Computed values

* gaseous HSCH2CH2SH⁺, doublet, cation of: 1,2-ethanedithiol: ωB97X-D3(BJ) R_C–S 1.817 angstrom, R_S–H 1.345 angstrom, R_C–H 1.091 angstrom, r(C-C) 1.523 angstrom